1. low-density amorphous InGaZnO₄ (4.75 g/cm³), Zn atom (bonded to 4 O; 3.98 Å from the defect) at interstitial H (charge -1; as a hydroxyl; nearest metals Ga at 2.4 Å, Ga at 2.5 Å, Zn at 2.5 Å, Zn at 3.2 Å and In at 3.4 Å): HSE06 on r²SCAN geometries (remark: such values missed their lab check; a learned potential made the glass; metals trap two of the electrons, and in HSE06 such forms are almost never as stable as charge +1; includes a lasting rearrangement of the glass) C_Q(⁶⁷Zn) 22.2 MHz